First-principles data

Sr2BiV3O11 (P-1), oxygen vacancy, lattice site 2i, frac. coords [0.47, 0.66, 0.41]
functional: r²SCAN with HSE06 band edges
remark: further charges may be stable
(2+/+) level relative to the valence band maximum: 2.67 eV
(2+/+) level's depth below the conduction band minimum: 1.37 eV

CaH2P2O7 (C2/c), chlorine replacing oxygen, 8f (0.19, 0.17, 0.17)
functional: HSE06
(+/-) level relative to the valence band maximum: 4.45 eV
(+/-) level's depth below the conduction band minimum: 3.25 eV

Ba3(AsO4)2 (R-3m), Mo on As's site
functional: HSE06
(+/0) level relative to the valence band maximum: 4.45 eV
(+/0) level's depth below the conduction band minimum: 1.83 eV
(0/-) level relative to the valence band maximum: 5.41 eV
(0/-) level's depth below the conduction band minimum: 0.88 eV

MgCd7Te8 (F-43m), Te vacancy, site 16e at 0.62 0.62 0.62
functional: r²SCAN+rVV10 with HSE06 band edges
remark: further charges may be stable
(2+/0) level relative to the valence band maximum: 0.83 eV
(2+/0) level's depth below the conduction band minimum: 0.93 eV